Calculated properties

We ran transition-state theory on r²SCAN+rVV10 on the reaction HfCl4 → HfCl3* + Cl* at a full inhibitor layer of phenylphosphonic acid (bound by PhPO3H2 → PC6H6O3* + ½ H2; 4.7 per nm²) on clean (111) surface of copper (10 Pa gas pressure, 1.48 nm² cell) (remark: not checked against measurements; from a constrained structure, not a true saddle; the inhibitors move aside, over an unknown barrier; the top may be a constrained point on the way into the layer; with estimated vibrations) and found that its log10 of the prefactor of the reaction from the adsorbed state in s⁻¹ at 250 °C is 13.1 and its log10 of the forward rate constant from the adsorbed state (s⁻¹) at 250 °C is -15.8.

We ran transition-state theory on r²SCAN+rVV10 on the reaction Y(MeCp)3 → Y(MeCp)2* + MeCp* (Y(MeCp)3 = tris(methylcyclopentadienyl)yttrium) on pristine TiN(100) (10 Pa gas pressure, 1.16 nm² cell) (remark: this method missed its lab check on sticking probabilities; a higher saddle may lie on the way; crowded by its periodic images; the path was followed in a higher electronic state) and found that its log10 of the prefactor of the reaction from the adsorbed state in s⁻¹ at 250 °C is 11.7.

We ran transition-state theory on r²SCAN+rVV10 on the reaction [C5H9O2]* + HfCl4 → Cl* + [C5H9O2]HfCl3* at a full inhibitor layer of pivalic acid (bound by tBuCOOH + OH* → C5H9O2* + H2O; 3.3 per nm²), less one molecule per cell, on amorphous HfO2 film surface with an areal OH density of 6.7/nm² (10 Pa gas pressure, 1.19 nm² cell) (remark: not checked against measurements; from a constrained structure, not a true saddle; one patch of a glass that a learned potential made; the true top may be higher; with estimated vibrations) and found that its log10 of the prefactor of the reaction from the adsorbed state in s⁻¹ at 250 °C is 13.1.

When the reaction O-H* + Ta(NtBu)(NMe2)3 → O-Ta(NtBu)(NMe2)2* + HNMe2 (Ta(NtBu)(NMe2)3 = (tert-butylimido)tris(dimethylamido)tantalum) at a full inhibitor layer of (dimethylamino)trimethylsilane (bound by SiMe3(NMe2) + H* → SiC3H9* + C2H7N; 2.8 per nm²), less one molecule per cell, on amorphous SiO2 film surface with an areal OH density of 4.1/nm² (10 Pa gas pressure, 1.45 nm² cell) is calculated with transition-state theory on r²SCAN+rVV10 (remark: not checked against measurements; includes a rearrangement of the surface; one patch of a glass that a learned potential made; the slab has a lower form; with estimated vibrations), the log10 of the prefactor of the reaction from the adsorbed state in s⁻¹ at 250 °C is 12.2, the log10 k_r (reverse reaction, k_r in s⁻¹) at 250 °C is 6.5 and the log10 of the reactive uptake coefficient at 250 °C is -0.7.

When the reaction [C4H9S]* + SiH(NMe2)3 → NMe2* + [C4H9S]SiH(NMe2)2 (SiH(NMe2)3 = tris(dimethylamino)silane) at a full inhibitor layer of butanethiol (bound by BuSH → C4H9S* + ½ H2; 6.1 per nm²) on clean (110) surface of tungsten (10 Pa gas pressure, 1.48 nm² cell) is calculated with transition-state theory on r²SCAN+rVV10 (remark: not checked against measurements; from a constrained structure, not a true saddle; with estimated vibrations), the log10 of the prefactor of the reaction from the adsorbed state in s⁻¹ at 250 °C is 10.3 and the log10 of the forward rate constant from the adsorbed state (s⁻¹) at 250 °C is -84.3.